First-principles data

Fe3Co2Ni (space group P-3m1), Pt substituting for Ni, 1 in 6
functional: PW91
remark: doubtful: it includes the strain energy of another functional's geometry
substitution energy: -0.17 eV

monoclinic TaW2Si6 (space group C2/m, no. 12), Sc(Ta) center, 1 out of 5
functional: r2SCAN
substitution energy: 0.83 eV

tetragonal CoNiSi4 (space group P4/nmm, no. 129), In(Si) center (next to 4 Co), 1 out of 32
functional: MACE-MPA-0 (machine-learned potential)
substitution energy: 1.52 eV

monoclinic GeSi2N4 (space group Pm, no. 6), Ga(Ge) center (site 1 of 2), 1 out of 4
functional: LDA
remark: doubtful: it includes the strain energy of another functional's geometry
substitution energy: 1.23 eV